Simulation summary

crystal & symmetry & case & theory & remark & result \\
\hline
ferroelectric orthorhombic HfO2 & - & complex formed by a Zr substitutional on Hf and a F substitutional on O, charge 0, spin 1/2, on the O site with 3 Hf at a mean 2.10 Å, about C1 symmetry, nucleus: Hf with 7 O at 2.05 to 2.20 Å, 3.35 Å from the atom with the most spin & HSE06 & the electron may be partly the host's own & net unpaired spin inside the atomic Voronoi polyhedron 0.034 electrons; integrated d spin density inside the atomic PAW sphere 0.028 electrons \\
HfSiO4 & I41/amd & P on Si's site next to P on Si's site, charge -1, spin 1/2, about C1 symmetry, nucleus: P with 4 O at 1.68 to 1.74 Å and 1 P at 2.23 Å, part of the defect and with the most spin & PBEsol on HSE06 geometries & this charge is never the stable one & net unpaired spin inside the atomic Voronoi polyhedron 0.405 electrons \\
m-O2Zr & - & complex formed by a Ti substitutional on Zr and a N substitutional on O, charge +2, spin 1/2, on the O site with 3 Zr at a mean 2.09 Å, about C1 symmetry, nucleus: Ti with 6 O at 1.92 to 2.28 Å and 1 N at 2.02 Å, part of the defect, 2.02 Å from the atom with the most spin & PBEsol on HSE06 geometries & - & net unpaired spin inside the atomic Voronoi polyhedron -0.024 electrons \\
wurtzite AlN & P6_3mc & complex formed by a H interstitial defect and a Sc substitutional on Al, charge 0, spin 1/2, about Cs symmetry, nucleus: Sc with 1 H at 2.03 Å and 4 N at 2.05 to 2.11 Å, part of the defect, 2.03 Å from the atom with the most spin & r²SCAN on HSE06 geometries & this charge is never the stable one & net unpaired spin inside the atomic Voronoi polyhedron 0.023 electrons \\
alpha-Al2O3 & R-3c & complex formed by a Hf substitutional on Al and a Hf substitutional on Al, charge 0, spin 1, about Ci symmetry, nucleus: O with 2 Al at 1.77 to 1.86 Å and 2 Hf at 2.07 to 2.11 Å, 2.07 Å from the atom with the most spin, mean of 2 alike & r²SCAN on HSE06 geometries & the ground state is unsure & net unpaired spin inside the atomic Voronoi polyhedron 0.110 electrons \\
C & Fd-3m & Be on C's site next to Be on C's site, charge 0, spin 1, about C3v symmetry, nucleus: C with 4 C at 1.54 to 1.55 Å, 2.46 Å from the atom with the most spin, mean of 3 alike & r²SCAN on HSE06 geometries & - & net unpaired spin inside the atomic Voronoi polyhedron 0.024 electrons \\
wurtzite GaN & P63mc & interstitial Pt, charge +1, spin 1/2, about C1 symmetry, nucleus: Ga with 4 N at 1.92 to 1.98 Å and 1 Pt at 2.65 Å, 2.65 Å from the atom with the most spin & DD-PBE0 on HSE06 geometries & - & net unpaired spin inside the atomic Voronoi polyhedron -0.001 electrons \\
cubic GaP & - & Ti substitutional on Ga, charge -1, spin 1, about Td symmetry, nucleus: Ga with 4 P at 2.33 to 2.37 Å, 3.87 Å from the atom with the most spin, mean of 12 alike & HSE06 & - & net unpaired spin inside the atomic Voronoi polyhedron 0.013 electrons; N_s↑ − N_s↓ in the atom's PAW sphere 0.007 electrons; spin-up minus spin-down p occupation in the atom's PAW sphere 0.006 electrons \\
4H-CSi & - & Pt substitutional on Si, 4H polytype, charge -2, spin 1, on the hexagonal site of Si, about C3v symmetry, nucleus: Si with 4 C at 1.82 to 1.91 Å, 3.1 Å from the atom with the most spin, mean of 3 alike & r²SCAN on HSE06 geometries & the ground state is unsure & net unpaired spin inside the atomic Voronoi polyhedron 0.006 electrons \\
alpha-quartz O2Si & - & complex formed by a Zr substitutional on Si and a S substitutional on O, charge +1, spin 1/2, about C1 symmetry, nucleus: Si with 3 O at 1.60 Å and 1 S at 2.13 Å, 2.13 Å from the atom with the most spin & HSE06 & - & net unpaired spin inside the atomic Voronoi polyhedron 0.008 electrons; N_s↑ − N_s↓ in the atom's PAW sphere -0.003 electrons; spin-up minus spin-down p occupation in the atom's PAW sphere -0.005 electrons; integrated d spin density inside the atomic PAW sphere 0.002 electrons \\
zinc blende AsGa & F-43m & Mn substitutional on Ga, charge -1, spin 5/2, about Td symmetry, nucleus: Ga with 4 As at 2.42 to 2.47 Å, 4.02 Å from the atom with the most spin, mean of 12 alike & HSE06 & - & net unpaired spin inside the atomic Voronoi polyhedron 0.011 electrons; N_s↑ − N_s↓ in the atom's PAW sphere 0.004 electrons; spin-up minus spin-down p occupation in the atom's PAW sphere 0.005 electrons; integrated d spin density inside the atomic PAW sphere 0.001 electrons \\
beta-N4Si3 & - & complex formed by a Si-on-N antisite and a Hf substitutional on Si, charge 0, spin 1/2, on the N site with 3 Si at a mean 1.74 Å, about C1 symmetry, nucleus: Si with 4 N at 1.71 to 1.76 Å, 3.49 Å from the atom with the most spin & HSE06 & - & net unpaired spin inside the atomic Voronoi polyhedron 0.003 electrons; N_s↑ − N_s↓ in the atom's PAW sphere 0.001 electrons; spin-up minus spin-down p occupation in the atom's PAW sphere 0.001 electrons; integrated d spin density inside the atomic PAW sphere 0.001 electrons \\
tetragonal O3SrTi & I4/mcm & Co substitutional on Ti, charge +1, spin 1, about C1 symmetry, nucleus: Co with 6 O at 1.75 to 1.99 Å, part of the defect and with the most spin & DD-PBE0 on HSE06 geometries & a lower, rearranged state exists; some of the distortion may be the host's own & net unpaired spin inside the atomic Voronoi polyhedron 1.552 electrons \\
diamond cubic Si & - & complex formed by a Cr interstitial defect and a substitutional Ga impurity, charge 0, spin 5/2, about C3v symmetry, nucleus: Si with 4 Si at 2.32 to 2.35 Å, 4.82 Å from the atom with the most spin, mean of 3 alike & PBEsol on HSE06 geometries & - & net unpaired spin inside the atomic Voronoi polyhedron 0.029 electrons \\
hexagonal La2O3 & P-3m1 & complex formed by an Y substitutional on La and an Y substitutional on La, charge -1, spin 1/2, about C1 symmetry, nucleus: La with 7 O at 2.35 to 2.89 Å, with the most spin & PBEsol on HSE06 geometries & the defect's images may have set the spin's place & net unpaired spin inside the atomic Voronoi polyhedron 0.092 electrons \\
MgO & Fm-3m & complex formed by a Ti substitutional on Mg and a F substitutional on O, charge +1, spin 1, about C4v symmetry, nucleus: Ti with 5 O at 2.13 to 2.16 Å and 1 F at 2.24 Å, part of the defect and with the most spin & DD-PBE0 on HSE06 geometries & - & net unpaired spin inside the atomic Voronoi polyhedron 1.696 electrons \\
zinc blende GeSi & - & Ag substitutional on Si, an ordered alloy, charge -2, spin 1/2, about C1 symmetry, nucleus: Ge with 3 Si at 2.36 to 2.40 Å and 1 Ag at 2.46 Å, 3.93 Å from the atom with the most spin & PBEsol on HSE06 geometries & - & net unpaired spin inside the atomic Voronoi polyhedron 0.082 electrons \\
HfO4Zr & Pc & complex formed by an Al substitutional on Zr and an Al substitutional on Hf, polar orthorhombic phase, Hf and Zr in alternate (001) planes, charge -1, spin 1/2, about C1 symmetry, nucleus: Hf with 7 O at 2.00 to 2.42 Å, 2.42 Å from the atom with the most spin & DD-PBE0 on HSE06 geometries & this charge is never the stable one & net unpaired spin inside the atomic Voronoi polyhedron -0.007 electrons \\
Ge-I & - & substitutional Cu impurity, at the measured lattice, charge 0, spin 1/2, about Cs symmetry, nucleus: Cu with 4 Ge at 2.30 to 2.38 Å, part of the defect and with the most spin & HSE06 & probably depends on the cell's size; sensitive to the k-mesh & net unpaired spin inside the atomic Voronoi polyhedron 0.139 electrons; N_s↑ − N_s↓ in the atom's PAW sphere -0.001 electrons; spin-up minus spin-down p occupation in the atom's PAW sphere 0.025 electrons; integrated d spin density inside the atomic PAW sphere 0.047 electrons \\
rutile O2Sn & - & complex formed by a Ga substitutional on Sn and an Al substitutional on Sn, charge -1, spin 1/2, about Cs symmetry, nucleus: Sn with 6 O at 2.04 to 2.11 Å, 3.6 Å from the atom with the most spin & PBEsol on HSE06 geometries & - & net unpaired spin inside the atomic Voronoi polyhedron -0.001 electrons \\
zinc blende InP & F-43m & In-on-P antisite, charge +3, spin 1/2, about Cs symmetry, nucleus: P with 4 In at 2.49 to 2.57 Å, 4.51 Å from the atom with the most spin, mean of 2 alike & PBEsol on HSE06 geometries & this charge is never the stable one & net unpaired spin inside the atomic Voronoi polyhedron 0.049 electrons \\
zircon-type O4SiZr & - & complex formed by the Zr vacancy and a F substitutional on O, charge 0, spin 1/2, about C1 symmetry, nucleus: F with 1 Si at 1.62 Å and 1 Zr at 2.48 Å, part of the defect, 3.17 Å from the atom with the most spin & r²SCAN on HSE06 geometries & this charge is never the stable one & net unpaired spin inside the atomic Voronoi polyhedron 0.000 electrons \\
sinoite (N2OSi2) & - & complex formed by a N-on-O antisite and a C substitutional on N, charge +1, spin 1/2, about C1 symmetry, nucleus: Si with 1 O at 1.61 Å, 2 N at 1.72 to 1.73 Å and 1 C at 1.89 Å, 2.93 Å from the atom with the most spin & PBEsol on HSE06 geometries & - & net unpaired spin inside the atomic Voronoi polyhedron 0.032 electrons \\